DFT results

1. Ti₄AlN₃ MAX phase, point defect Ge_Al, dopant: Ge, 16.7%: DFT-PBEsol cell parameter a 2.965 Å, unit-cell parameter c 23.15 Å, doped-site bond distance d_avg, averaged over the 12 nearest neighbours 2.865 Å, volumetric strain based on volume per atom -0.335 %